HSE06 predicts that Tl₂GeTe₃ [P2₁/c] has a computed band gap of 0.63 eV.